When the (100) surface plane of Al3As2Ga2P3 (Imm2, no. 44) (4.0 Å film) is calculated with PW91 (remark: doubtful: it includes the strain energy of another functional's geometry), the specific surface energy is 0.60 J/m^2.